Simulation summary

Within HSE, the (110) surface of Rh3PtAl4 (P4/mmm) (10.4 Å film) is found to have a density of states within about 0.2 eV of the Fermi energy of 0.259 states/eV per atom.

MgAu2Ga (P63/mmc, hexagonal) was studied in GGA-PBEsol, where its density of states within about 0.2 eV of the Fermi energy equals 0.218 states/eV per atom.

tantalum(II) oxide (Pm-3m, cubic) was studied in GGA-PBEsol, where its density of states within about 0.2 eV of the Fermi energy equals 0.303 states/eV per atom.

uranium(IV) oxysulfide (P4/nmm, tetragonal) was studied in OFR2 (remark: doubtful), where its density of states within about 0.2 eV of the Fermi energy equals 0.891 states/eV per atom and its near-EF spin polarization equals 90.89 %.

The (10-10) surface of PdNi5 (P-62m, hexagonal) (slab thickness = 15.1 Å) was studied in HSE, where its density of states within about 0.2 eV of the Fermi energy equals 0.245 states/eV per atom, its near-EF spin polarization equals -0.98 % and its largest atomic spin magnetic moment equals 1.033 Bohr magnetons.

Within GGA-PBEsol, the (110) surface of Sr3Cu4Al2 (C2/m) (16.0 Å film) is found to have a density of states within about 0.2 eV of the Fermi energy of 0.637 states/eV per atom.

The (100) surface of Pt5Zn2Al (Pbam, orthorhombic) (slab thickness = 8.1 Å) was studied in r2SCAN+SOC, where its density of states within about 0.2 eV of the Fermi energy equals 0.482 states/eV per atom.

Within r²SCAN, the (001) surface of ScPdIn2 (Cmcm, orthorhombic) (slab thickness = 14.5 Å) is found to have a density of states within about 0.2 eV of the Fermi energy of 0.439 states/eV per atom.

The (110) surface of YAg2Al (Fm-3m, cubic) (slab thickness = 7.1 Å) was studied in HSE, where its density of states within about 0.2 eV of the Fermi energy equals 0.445 states/eV per atom.

Within r²SCAN, the (10-10) surface of CaMgSc2Zn4 (R-3m, rhombohedral) (slab thickness = 5.4 Å) is found to have a density of states within about 0.2 eV of the Fermi energy of 0.579 states/eV per atom.

Within rMS-RPBEl, the (100) surface of YCu4As2 (P42/mnm) (11.0 Å film) is found to have a density of states within about 0.2 eV of the Fermi energy of 0.251 states/eV per atom.

Ba2YMoO6 (Fm-3m) was studied in DFT-LDA, where its density of states within about 0.2 eV of the Fermi energy equals 0.335 states/eV per atom.

The (100) surface of Ni4ZnAl (C2/m, monoclinic) (slab thickness = 3.8 Å) was studied in r²SCAN, where its density of states within about 0.2 eV of the Fermi energy equals 0.948 states/eV per atom.

Within HSE, a thin (001)-oriented layer of BaAuGa2 (~14 Å thick, indexed on the ordered crystal's axes, outermost Ga replaced by Cd) is found to have a density of states within about 0.2 eV of the Fermi energy of 0.451 states/eV per atom.

The (001) surface of Au6CuAl2 (Fmmm, orthorhombic) (slab thickness = 12.4 Å) was studied in GGA-PBEsol (remark: doubtful), where its density of states within about 0.2 eV of the Fermi energy equals 0.320 states/eV per atom.

Sb3Se4 (R-3m, rhombohedral) was studied in DFT-LDA, where its density of states within about 0.2 eV of the Fermi energy equals 0.452 states/eV per atom, its elastic stiffness constant C11 equals 70.84 GPa, its elastic stiffness constant C12 equals 65.20 GPa, its elastic stiffness constant C13 equals 39.18 GPa, its elastic stiffness constant C33 equals 56.36 GPa and its elastic stiffness constant C44 equals 26.72 GPa.

The (101) surface of Sr3Au2Sn (P4/mmm, tetragonal) (slab thickness = 14.4 Å) was studied in SOGGA (remark: doubtful), where its density of states within about 0.2 eV of the Fermi energy equals 0.616 states/eV per atom.

ordered Ba0.8Sr0.2Zn (P4/mmm, tetragonal) was studied in r²SCAN, where its density of states within about 0.2 eV of the Fermi energy equals 0.799 states/eV per atom.

Within HSE12s, the (110) surface of Sc5SiS4 (I4/m, tetragonal) (slab thickness = 17.5 Å) is found to have a density of states within about 0.2 eV of the Fermi energy of 0.372 states/eV per atom.

Within GAM, CoPt8 (I4/mmm, tetragonal) is found to have a density of states within about 0.2 eV of the Fermi energy of 1.290 states/eV per atom, a near-EF spin polarization of -42.88 % and a largest atomic spin magnetic moment of 2.252 Bohr magnetons.

Within GGA-PBEsol, the (100) surface of Sc5AsTe5 (C2/m) (18.1 Å film) is found to have a density of states within about 0.2 eV of the Fermi energy of 0.507 states/eV per atom.

Within vdW-DF3-opt1, the (0001) surface of elemental manganese (P63/mmc, hexagonal) (slab thickness = 9.9 Å) is found to have a density of states within about 0.2 eV of the Fermi energy of 1.156 states/eV per atom.

Within r2SCAN+SOC, BaPd2SnSb (P21/m, monoclinic) (remark: doubtful) is found to have a density of states within about 0.2 eV of the Fermi energy of 0.446 states/eV per atom.

The (110) surface of Cu8Si (I4/mmm, tetragonal) (slab thickness = 16.0 Å) was studied in GGA-PBEsol, where its density of states within about 0.2 eV of the Fermi energy equals 0.324 states/eV per atom.